First-principles data

| Formula | System | Functional | Remark | Theoretical band gap (counting any defect levels) [eV] |
|---|---|---|---|---|
| La-substituted polar orthorhombic ZrO$_2$ with La on 6.25% of cation sites and 1.56% of the O sites vacant to compensate it | (001) film at -3% biaxial strain, one quasi-random Zr30La2O63 cell | r²SCAN | not checked against measurements | 4.04 |
| rock salt GaN with Zn on 25% of the cation sites and Mo on 8.33% of the cation sites | stress-free, one quasi-random Ga32Zn12Mo4N48 cell | HSE06 on r2SCAN+rVV10 geometries | this method missed its lab check | 1.69 |
| antipolar orthorhombic (Pbca) ZrO$_2$ doped with 6.25 cat.% Mg, charge-compensated by oxygen vacancies on 3.12% of the O sites | clamped to the polar phase's (001) plane at -2% biaxial strain, in its own lowest orientation, one quasi-random Zr30Mg2O62 cell | PBEsol | not checked against measurements | 3.66 |
| rock salt ZnO with Li on 16.7% of the cation sites and Ga on 16.7% of the cation sites | stress-free, one quasi-random Zn32Li8Ga8O48 cell | r2SCAN+rVV10 | the same calculation in HSE06 missed its lab check | 1.88 |